DFT results

HSE06 predicts that an O vacancy with added H near the interface of Al2O3 on As-terminated In0.5Ga0.5As(001) (2.8 Å into the amorphous Al2O3 from interface 1, the upper As-terminated (001) face of In0.5Ga0.5As against Al2O3) (remark: one site in one model; a metastable level; includes a wider rearrangement of the stack; this method missed its lab check) has a transition level above valence band of In0.5Ga0.5As (0/-1) of 0.09 eV.